Computed values

formula & system & functional & remark & result \\
\hline
amorphous SiO2 with one OH group to six Si (modelled as Si36O75H6) & one triplet O2 molecule, at one cell's bottleneck, centred 2.37 Å from the nearest atom of the undisturbed glass, closest contact O to O 2.64 Å & transition-state theory on r²SCAN+rVV10 & not checked against measurements; the glass is a bond-switching model; the search can miss sites where the gas takes an electron or reacts; uncertain by an order of magnitude or more; a real film may be far more permeable & log10 P at 25 °C for that cell (dilute-gas permeability P in mol/(m·s·Pa)) -17.5; log10 P at 200 °C for that cell (dilute-gas permeability P in mol/(m·s·Pa)) -16.5; log10 P at 400 °C for that cell (dilute-gas permeability P in mol/(m·s·Pa)) -15.9 \\
BPSG dielectric containing three boron and two phosphorus atoms per 14 silicon atoms (represented by Si28B6P4O75) & one N2 molecule & transition-state theory on rev-vdW-DF2 on r²SCAN+rVV10 geometries & not checked against measurements; the glass is a bond-switching model; uncertain by an order of magnitude or more; a real film may be far more permeable & median log10 gas permeability over 5 cells (mol·m⁻¹·s⁻¹·Pa⁻¹, dilute limit, 25 °C) -33.2; median log10 gas permeability over 5 cells (mol·m⁻¹·s⁻¹·Pa⁻¹, dilute limit, 200 °C) -26.4; median log10 gas permeability over 5 cells (mol·m⁻¹·s⁻¹·Pa⁻¹, dilute limit, 400 °C) -22.9; median log10 gas permeability over 5 cells (mol·m⁻¹·s⁻¹·Pa⁻¹, dilute limit, 900 °C) -19.2 \\
hydrogenated a-SiC containing 42 atom % H (Si40C44H60 supercell) & one N2 molecule, at one cell's bottleneck, centred 1.63 Å from the nearest atom of the undisturbed glass, closest contact N to H 2.06 Å & transition-state theory on r²SCAN+rVV10 & not checked against measurements; the glass is a bond-switching model; the top is approximate, as no saddle converged; uncertain by an order of magnitude or more; a real film may be far more permeable & log10 P at 25 °C for that cell (dilute-gas permeability P in mol/(m·s·Pa)) -36.3; log10 P at 200 °C for that cell (dilute-gas permeability P in mol/(m·s·Pa)) -28.5; log10 P at 400 °C for that cell (dilute-gas permeability P in mol/(m·s·Pa)) -24.5 \\
amorphous hydrogenated silicon carbonitride (a-SiCN:H) containing 21 at.% hydrogen (Si46N32C26H28 model) & one NH3 molecule, at one cell's bottleneck, in a ring of 7 Si, 5 C and 2 N atoms, centred 1.05 Å from the nearest atom of the undisturbed glass, closest contact H to H 1.61 Å & transition-state theory on r²SCAN+rVV10 & not checked against measurements; the glass is a bond-switching model; may hold only below about 10^0 Pa; for the intact gas, which may also react with the glass; one of the path's saddles is unconfirmed, so the barrier may be too low; a lower path may be missing; uncertain by an order of magnitude or more; a real film may be far more permeable & log10 P at 25 °C for that cell (dilute-gas permeability P in mol/(m·s·Pa)) -60.6 \\
phosphosilicate glass with one P to eight Si (modelled as Si32P4O74) & one Ne atom, at one cell's bottleneck, in a ring of 9 Si, 1 P and 10 O atoms, centred 2.15 Å from the nearest atom of the undisturbed glass, closest contact Ne to O 2.46 Å & transition-state theory on r²SCAN+rVV10 & not checked against measurements; the glass is a bond-switching model; uncertain by an order of magnitude or more; a real film may be far more permeable & log10 P at 25 °C for that cell (dilute-gas permeability P in mol/(m·s·Pa)) -18.4; log10 P at 200 °C for that cell (dilute-gas permeability P in mol/(m·s·Pa)) -16.6; log10 P at 400 °C for that cell (dilute-gas permeability P in mol/(m·s·Pa)) -15.7; log10 P at 900 °C for that cell (dilute-gas permeability P in mol/(m·s·Pa)) -14.8 \\
OSG network (SiCOH) of composition Si27C18O45H54 with 1.5 silicon atoms per CH3 group & one N2 molecule & transition-state theory on PBE0-D3(BJ) on r²SCAN+rVV10 geometries & not checked against measurements; the glass is a bond-switching model; uncertain by an order of magnitude or more; a real film may be far more permeable; in some cells the top is approximate, as no saddle converged, or the gas only turns or shifts at the saddle, or what the saddle joins is unconfirmed, or one of the path's saddles is unconfirmed, so the barrier may be too low & median log10 gas permeability over 5 cells (mol·m⁻¹·s⁻¹·Pa⁻¹, dilute limit, 25 °C) -18.0; median log10 gas permeability over 5 cells (mol·m⁻¹·s⁻¹·Pa⁻¹, dilute limit, 200 °C) -16.6; median log10 gas permeability over 5 cells (mol·m⁻¹·s⁻¹·Pa⁻¹, dilute limit, 400 °C) -15.8 \\
amorphous SiOₓ with x = 1.75 (modelled as Si40O70) & one H2 molecule & transition-state theory on PBE0-D3(BJ) on r²SCAN+rVV10 geometries & not checked against measurements; the glass is a bond-switching model; uncertain by an order of magnitude or more; a real film may be far more permeable & median log10 gas permeability over 5 cells (mol·m⁻¹·s⁻¹·Pa⁻¹, dilute limit, 25 °C) -20.2; median log10 gas permeability over 5 cells (mol·m⁻¹·s⁻¹·Pa⁻¹, dilute limit, 200 °C) -17.5; median log10 gas permeability over 5 cells (mol·m⁻¹·s⁻¹·Pa⁻¹, dilute limit, 400 °C) -16.1; median log10 gas permeability over 5 cells (mol·m⁻¹·s⁻¹·Pa⁻¹, dilute limit, 900 °C) -14.6 \\
TiO2 in the amorphous state & one H2 molecule, at one cell's bottleneck, in a ring of 4 Ti and 4 O atoms, centred 1.83 Å from the nearest atom of the undisturbed glass, closest contact H to O 1.91 Å & transition-state theory on r²SCAN+rVV10 & not checked against measurements; a learned potential made the glass; for the intact gas, which may also react with the glass; uncertain by an order of magnitude or more; a real film may be far more permeable & log10 P at 25 °C for that cell (dilute-gas permeability P in mol/(m·s·Pa)) -40.3; log10 P at 200 °C for that cell (dilute-gas permeability P in mol/(m·s·Pa)) -30.4; log10 P at 400 °C for that cell (dilute-gas permeability P in mol/(m·s·Pa)) -25.5 \\